Computed values

With GGA-PBEsol, we obtain for CaLaIrGa in Amm2, #38 a heat of formation of -0.57 eV atom⁻¹.
With r2SCAN+SOC, we obtain for CdAt₂ in R3̄m, #166 (remark: doubtful: it includes the strain energy of another functional's geometry) a heat of formation of -0.49 eV atom⁻¹.